Simulation summary

Q: What does ωB97M-V/SMD//B3LYP-D4 give for the sixth transition state in the aqueous cleavage of the B-N bond of B(NH2)2-NHB(NH2)2 (a cluster model of boron nitride) by acid hydrolysis with H3O⁺ (3 further explicit waters, etchant at 1 mol/L, associative path; at this point: B-N breaks)?
A: The B(central)–N(leaving) Wiberg index is 0.17, the IAO charge on the central B atom is 0.85 e and the IAO charge q(N) of the leaving atom is -0.81 e.